Within rVV10, a Br-on-Se substitution (Br_Se) (site 4 of 4) in Pt5SSe4Te5 (P3m1) (substitution level 1/12) is found to have a density of states within about 0.4 eV of the Fermi energy of 0.430 states/eV per atom.
Y2Ni3 (Cmce) was studied in LDA, where its density of states within about 0.2 eV of the Fermi energy equals 0.734 states/eV per atom.
Within r2SCAN+rVV10, L12 NbRh3 is found to have a density of states within about 0.2 eV of the Fermi energy of 0.516 states/eV per atom and a mean Fermi speed of 5.566 10⁵ m/s.
The (110) surface of Heusler Ni2MnSn (Fm-3m) (8.4 Å film) was studied in r²SCAN, where its density of states within about 0.2 eV of the Fermi energy equals 0.590 states/eV per atom, its DOS spin polarization near EF equals -23.33 % and its largest single-site spin moment (m_max) equals 4.061 Bohr magnetons.
Within vdW-DF3-opt1, the (110) surface plane of Sn2GeSi2 (C2/m) (hydrogen-terminated film, 8.2 Å thick) (remark: doubtful: it includes the strain energy of another functional's geometry) is found to have a surface energy referenced to the bulk and molecular H2 of 0.398 J/m^2.
Within MACE-MPA-0 (machine-learned potential), a Hf-on-Ti substitution (Hf_Ti) in Ti2PS2 (R-3m) (substitution level 1/14) (remark: doubtful: it includes the strain energy of another functional's geometry) is found to have a substitution energy of -0.58 eV.
Within HSE12, the (11-20) surface plane of KTe (P63/mmc) (5.6 Å thick) is found to have an electron affinity of 1.80 eV.
Within r²SCAN, a neutral Cs vacancy (next to 6 H) in Cs5H4Br (C2/m) (30-atom cell) is found to have a total magnetic moment per cell of 1 Bohr magnetons and a largest single-site spin moment (m_max) of 0.127 Bohr magnetons.
Within HSE, the (100) surface of GaAl4N5 (I-4) (13.9 Å film) is found to have an ionisation energy of 6.48 eV.
A neutral Se monovacancy (V_Se) (site 1 of 2) in Hf2NbSe2Te4 (P3m1) (36-site supercell, all Δμ = 0 relative to the elemental phases) was studied in r2SCAN+D3(BJ)+SOC (remark: doubtful: it includes the strain energy of another functional's geometry), where its formation enthalpy equals 4.41 eV.
NiAs-type NiPo was studied in v2-sregTM, where its density of states within about 0.2 eV of the Fermi energy equals 0.578 states/eV per atom and its mean Fermi speed equals 5.516 10⁵ m/s.
Within GGA-PBEsol, a neutral Rb monovacancy (V_Rb) in RbK2SbBr6 (R3) (40-atom host supercell) is found to have a total magnetic moment per cell of 0.977 Bohr magnetons and a largest single-site spin moment (m_max) of 0.056 Bohr magnetons.
Within PET-OMAD-S (machine-learned potential), Zr6In2N (Fm-3m) (remark: without LO-TO splitting) is found to have a maximum zone-center phonon frequency (no LO-TO splitting) of 518 1/cm.
Within HSE12, the (100) surface plane of MgPt5Pd2 (I4/mmm) (7.8 Å thick) is found to have a workfunction of 5.04 eV.
Bi substituting for Se (site 1 of 4) in Mg3Cd3Se4Te2 (P3m1) (1 in 16) was studied in HSE, where its calculated gap between the highest occupied and lowest unoccupied levels equals 0.000 eV.
Within r2SCAN+SOC, RhAl8 (I4/mmm) is found to have a cell volume per atom of 15.3 A^3/atom.